Computed values

* amorphous indium gallium zinc oxide with an atomic ratio of In:Ga:Zn = 1:3:2, O atom (bonded to 2 Ga and 1 Zn; 3.85 Å from the defect) at an O vacancy holding one H (charge +1; as H on metal; the missing O was bonded to 3 Ga; nearest metals Ga at 1.8 Å, Ga at 1.8 Å, Ga at 3.3 Å, Ga at 3.4 Å and Ga at 3.4 Å): LAK on r²SCAN geometries (remark: such values missed their lab check; a learned potential made the glass) ¹⁷O quadrupole coupling constant (C_Q) 5.14 MHz
* amorphous Ga2O3, O atom (bonded to 3 Ga; 2.36 Å from the defect) at an O vacancy holding one H (charge -1; as H on metal; the missing O was bonded to 3 Ga; nearest metals Ga at 1.4 Å, Ga at 1.7 Å, Ga at 2.1 Å, Ga at 3.1 Å and Ga at 3.5 Å): LAK on r²SCAN geometries (remark: such values missed their lab check; a learned potential made the glass; metals trap two of the electrons) ¹⁷O quadrupole coupling constant (C_Q) 5.14 MHz
* amorphous indium gallium zinc oxide with an atomic ratio of In:Ga:Zn = 4:2:3, O atom (neighbours Zn at 1.90 Å (which has 4 O), Zn at 1.95 Å (4 O), In at 2.20 Å (5 O), In at 2.32 Å (6 O); 2.52 Å from the defect) at an O vacancy with one H 3.4 Å away (charge -1; as H on metal; the missing O was bonded to 1 In, 1 Ga and 2 Zn; the metals nearest to the vacant site are In at 1.4 Å, In at 2.1 Å, In at 2.1 Å, Zn at 3.0 Å and Ga at 3.4 Å): HSE06 on r²SCAN geometries (remark: such values missed their lab check; a learned potential made the glass; metals trap two of the electrons, and in HSE06 such forms are almost never as stable as charge +1) ¹⁷O quadrupole coupling constant (C_Q) -1.85 MHz, electric-field-gradient (EFG) asymmetry η 0.22
* amorphous indium gallium zinc oxide with an atomic ratio of In:Ga:Zn = 3:2:1, O atom (bonded to 3 In and 1 Ga; 2.82 Å from the defect) at interstitial H (charge -1; as H on metal; nearest metals Ga at 1.7 Å, Ga at 1.9 Å, Ga at 2.8 Å, Ga at 2.9 Å and In at 3.3 Å): DFT-r2SCAN (remark: such values missed their lab check; a learned potential made the glass; usually not the lowest form at this charge) ¹⁷O quadrupole coupling constant (C_Q) 2.99 MHz, electric-field-gradient (EFG) asymmetry η 0.74